formula	symmetry	system	functional	remark	axial hyperfine parameter b of ⁹¹Zr (defined by A∥ = a + 2b) [MHz]
monoclinic ZrO2	P21/c	La on Zr's site next to Ti on Zr's site, charge 0, spin 1/2, about C1 symmetry, nucleus: Zr with 7 O at 2.02 to 2.36 Å, 2.18 Å from the atom with the most spin	HSE06	a lower, rearranged state exists; the isotropic part lacks core polarization	-0.61